{"formula": "clean (-111)-oriented monoclinic HfO2 surface", "case": "surface Hf atom (bonded to 6 O, and to Cl of the adsorbate; 1.4 Å below the adsorbate-free surface's top heavy atom) beside intact adsorbed Cl2, coverage 0.76 × 10¹⁴ cm⁻²", "xc": "r2SCAN on r2SCAN+rVV10 geometries", "remark": "at best metastable, as a reacted form is lower", "Hf Bader charge (ground state) [e]": 2.61, "Bader charge on Hf in the core-hole state, including the charge of the hole [e]": 2.74}